NaTlO2 [I41/amd], (101) surface, 12.8 Å film
functional: OFR2
remark: doubtful: it includes the strain energy of another functional's geometry
surface energy: 0.59 J/m2

LaIr$_2$GeP (100) surface [P4/nmm, #129], film 8.3 angstroms in thickness
functional: HISS+SOC
remark: doubtful: it includes the strain energy of another functional's geometry
surface energy: 1.26 J/m2

WPd$_5$Cu$_4$ (110) surface [P4/mmm, #123], film 5.9 angstroms in thickness
functional: SG4
remark: doubtful: it includes the strain energy of another functional's geometry
surface energy: 2.11 J/m2

Ti$_5$NiGa$_4$ (110) surface [P4/mmm, #123], film 5.9 angstroms in thickness
functional: r²SCAN+rVV10
remark: doubtful: it includes the strain energy of another functional's geometry
surface energy: 1.92 J/m2

GaInAs2 [Pmc21], (110) surface, 7.2 Å film
functional: sX-LDA
remark: doubtful: it includes the strain energy of another functional's geometry
surface energy: 0.60 J/m2

BeGeAs$_2$ (110) surface [I-42d, #122], film 15.3 angstroms in thickness
functional: DFT-PBEsol
surface energy: 0.95 J/m2

PtCoGe (11-20) surface [P3m1, #156], film 6.1 angstroms in thickness
functional: SevenNet-l3i5 (machine-learned potential)
surface energy: 1.19 J/m2

In$_2$TeS$_4$ (100) surface [I4/m, #87], film 3.6 angstroms in thickness
functional: DFT-r2SCAN
surface energy: 0.45 J/m2